{"compound": "Rh5Ge3 (11-22)", "space_group": "P63/mcm, no. 193", "method": "r2SCAN", "electron work function [eV]": 4.70}
{"compound": "Ti14Ge3N12", "space_group": "P-6m2, no. 187", "method": "a learned potential, on slabs that it relaxed and DFT didn't", "Wulff-averaged surface energy from slabs optimized by a machine learning interatomic potential without DFT relaxation [J m-2]": 1.98, "area fraction of the dominant facet family in the Wulff shape (MLIP-relaxed slabs, no DFT relaxation) [%]": 41, "flatness of the equilibrium crystal shape from slabs relaxed with a machine-learning potential rather than DFT": 1.8, "elongation of the equilibrium crystal shape from slabs relaxed with a machine-learned potential rather than DFT": 1, "equilibrium morphology sphericity (slabs optimised by ML potential, not by DFT)": 0.88}
{"compound": "ordered CdSe0.2S0.8", "space_group": "R3m, no. 160", "method": "HSE06+D3", "theoretical direct gap E_g^dir [eV]": 1.77, "theoretical energy gap including spin-orbit interaction [eV]": 1.64, "ρ_calc [g/cm^3]": 5.08, "energy relative to the most stable decomposition products [meV/atom]": 6}
{"compound": "SnTh4Y2Se12", "space_group": "P-1, no. 2", "method": "G₀W₀@r2SCAN (with r2SCAN's spin-orbit coupling added)", "theoretical smallest direct gap from G0W0 with spin-orbit coupling [eV]": 1.06, "theoretical direct QP gap minus fundamental QP gap (G_0W_0, SOC included) [eV]": 0.28}
{"compound": "GaGe3", "space_group": "I-42d, no. 122", "method": "r2SCAN+rVV10", "modulus of rigidity (G) [GPa]": 15, "elastic modulus (E) [GPa]": 41}
{"compound": "AuCO3", "space_group": "Cmcm, no. 63", "method": "r2SCAN", "highest magnetic moment on any atom [μB]": 0.12, "μ_0M_s [T]": 0.00, "ferromagnetic stabilization energy relative to the lowest competing magnetic order [meV per magnetic atom]": -3.9}
{"compound": "Zn28Ir28B", "space_group": "P3, no. 143", "system": "NSP calculation", "method": "r2SCAN", "ΔH_f [eV per atom]": -0.20}
{"compound": "TiAl2Te4", "space_group": "R3m, no. 160", "method": "rev-vdW-DF2", "average volume per atom [Å^3/atom]": 28.9}